Simulation summary

monoclinic ZrO2, substitutional Os impurity at the Zr site, charge +1, spin 3/2, about C1 symmetry, nucleus: Zr with 7 O at 2.04 to 2.25 Å, 3.22 Å from the atom with the most spin; DD-PBE0 on HSE06 geometries (remark: hardly checked against measurements for such a metal; the isotropic part is numerically unsure by about 3 MHz; the isotropic part lacks core polarization); isotropic hyperfine parameter a for zirconium-91: -7.67 MHz